Computed values

crystal, symmetry, measured, functional, remark, formation energy from the elements [eV/atom]
ilmenite SnCdO3, R-3, -, r²SCAN, -, -1.67
KRbO, R-3m, -, LDA, doubtful: it includes the strain energy of another functional's geometry, -1.22
AuIrSr4, P4/mmm, -, r²SCAN, -, -0.39
NbHf2Si, P4/mmm, -, r²SCAN, -, -0.36
AlGaCu2Se4, I-4, -, WC, -, -0.50
AgCNS, R3m, AgCNS (C2/c): formation enthalpy 21 kcal/mol, HSE06, -, 0.18
AgMgY4, P4/mmm, -, MACE-MPA-0 (machine-learned potential), -, -0.13
La2YHf, Pmmm, -, r2SCAN+SOC, -, 0.19
Ti3ZrC2As2, P3m1, -, rSCAN, doubtful: it includes the strain energy of another functional's geometry, -1.05
V3TaCN, Imm2, -, PET-OMAD-S (machine-learned potential), -, -0.73
Zn2Pd3Cd3, Immm, -, r²SCAN, -, -0.38
AuRbH2I4, I222, -, MACE-MPA-0 (machine-learned potential), -, -0.49
Zn4HgMg3Te8, P3m1, -, vdW-DF3-opt1, doubtful: it includes the strain energy of another functional's geometry, -0.51
AlGa4Sb3As2, Imm2, -, rev-vdW-DF2, doubtful: it includes the strain energy of another functional's geometry, -0.19
Cu2SiS2Se, Imm2, -, HSE06, -, -0.54
Ta3ZrC4, I4/mmm, -, SevenNet-l3i5 (machine-learned potential), -, -0.70
MgCd5Se4Te2, P31m, -, r²SCAN, -, -0.80
Ba2LaNbO6, I4/m, -, PBEsol, -, -3.10
L11 PdAg, R-3m, -, optB88-vdW, -, -0.07
Sn2Ge2SSe3, R3m, -, AM05, doubtful: it includes the strain energy of another functional's geometry, -0.33
ZnAlSbTe, R3m, -, PET-OMat-S (machine-learned potential), -, -0.31
Ga2SrH2, P-3m1, -, LDA, -, -0.56
InLa, Imma, -, AM05, -, -0.52
PdZr6Sb, Pm-3, -, MACE-MPA-0 (machine-learned potential), -, -0.40
PtZn2O4, Cmmm, -, PBEsol, -, -1.03
BaCuSi, P-6m2, -, PET-OMat-S (machine-learned potential), -, -0.24
W4TiC5, P-6m2, -, PBEsol, -, -0.24
WTa4N5, P-6m2, -, r2SCAN+SOC, -, -1.07
CuPtLa2N, P4/mmm, -, PBEsol, -, -0.84
Cu3Ag2Pt, P-6m2, -, RPA@r2SCAN, -, 0.01
Fe2Pb2OS2F2, I4/mmm, -, LDA, doubtful: it includes the strain energy of another functional's geometry, -1.25
ordered Ba2Sb0.75As0.25, Amm2, -, SevenNet-l3i5 (machine-learned potential), -, -0.89